Nb5MoGa2 (P-4m2) by r²SCAN -> volume per atom 16.8 A^3/atom
LiBaGaP2 (I-4m2) by r²SCAN -> bulk modulus B0 56 GPa
ScAl20N19 (P3m1) by r2SCAN, for the best-conducting or the mean polarisation -> energy of the lowest-lying plasmon mode for the most conducting or the mean polarization 1.75 eV
ScSbO4 (Cmmm) by r2SCAN, quasi-harmonic to first order -> average linear CTE at room temperature (r2SCAN) 4.1 10⁻⁶/K, r²SCAN mean coefficient of linear thermal expansion (CLTE) between 300 and 1000 K 5.5 10⁻⁶/K, r2SCAN Grüneisen parameter γ at room temperature 0.88, constant-volume thermal pressure coefficient at room temperature from the r2SCAN functional 2.24 MPa/K
Ti5V2O13 (P-1) by r2SCAN+U -> total magnetic moment per atom 0.00 Bohr magnetons per atom
Ti3MoC3 (Cmcm) by r2SCAN+rVV10 -> total magnetic moment per atom 0.00 Bohr magnetons per atom
MgCd2ZnSb4 (P21), temperature: 600, carriers: electrons, doping: 19 by AMSET, without screening, in r2SCAN with spin-orbit coupling -> μe (AMSET, 600 K) 149 cm2/V·s, AMSET-predicted Seebeck coefficient α at 600 K for 10¹⁹ cm⁻³ electron doping -367 μV K⁻¹, AMSET power factor at 600 K and optimal electron doping 56.8 μW/(cm K²)
Nd2NiSiO6 (R-3), temperature: 300 by Boltzmann equation in PET-OMat, on a structure that the potential relaxed and DFT didn't -> average κL at room temperature (MLIP, BTE) 2.24 W/(m·K), κL along the highest-κL direction (BTE, MLIP, 300 K) 2.38 W/(m·K), min. principal κL (300 K, BTE, MLIP) 2.17 W/(m·K), max/min LTC anisotropy at room temperature (MLIP-BTE) 1.10, κL,avg (300 K, isotopically pure, BTE, MLIP) 2.25 W/(m·K), mean relative phonon linewidth at room temperature (BTE, machine-learning potential) 4.25 %
Ta9As (Cmcm), (001) surface plane by r2SCAN+rVV10 -> surface energy σ 2.27 J/m2
Th3P4 (I-43d), carriers: holes by full matrix elements in PBEsol, on HSE06's bands -> hole mobility calculated with full matrix elements 120 cm2/V·s
AuScS2 (R-3m) by r²SCAN -> shear modulus μ 19 GPa, modulus of elasticity 51 GPa
Ba3Ti2O7 (Fmm2) by r²SCAN -> ε_inf 4.88, wavenumber of the lowest optical phonon at the Γ point 79 cm^-1, highest zone-centre vibrational frequency including the LO shift 657 cm^-1, mean polar phonon frequency 198 cm^-1